First-principles data

DFT-HSE06 gives BiTa3S6 [R-3c] (remark: without spin-orbit coupling) a theoretical energy gap of 0.2 eV.
r2SCAN+U gives SrLaTaVO6 [Pc] a largest atom-resolved magnetic moment of 2.10 μ_B, a spontaneous magnetization of 0.00 T and an E(lowest non-FM order) − E(FM) of -23 meV per magnetic atom.
DFT-r2SCAN predicts that LiGaO2 [P41212] has a theoretical density of 4.05 g cm⁻³, an E_compound − E_competing phases of 17 meV per atom and a cohesive energy (E_coh) of 4.72 eV atom⁻¹. As measured, LiGaO2 (orthorhombic, point group mm2, Pna21) has a density of 4.187 g/cm³ (single crystal).
DFT-r2SCAN predicts that V5C2 [C2/c] has a r2SCAN electron-phonon resistivity at 300 K in the lowest-resistivity direction of 47.09 uOhm cm.
DFT-r2SCAN gives KBaNb2O6(100) surface [Fm-3m] a surface energy per unit area of 1.1 J/m2.
r2SCAN+rVV10 gives Rb2Li2Mg3H4F6 [I4/mmm] a theoretical density of 3.14 g cm⁻³, an E_compound − E_competing phases of 34 meV per atom and a cohesive energy (E_coh) of 3.72 eV atom⁻¹.
r2SCAN, with independent particles predicts that Ni3Rh8 [C2/m] has an extinction coefficient k of the film at 193 nm of 1.98 and a n (film, λ = 193 nm) of 0.87.
DFT-HSE06 predicts that ScSe2 [Pnma] has a theoretical direct gap Eg^dir of 1.92 eV.